Simulation summary

## Sc₈In₂AlGa [Imm2]
SG4 results
remark: doubtful: it includes the strain energy of another functional's geometry
ΔH_mix relative to Sc₄InAl (P6̄m2) and Sc₄InGa (P6̄m2): -1.605 meV per atom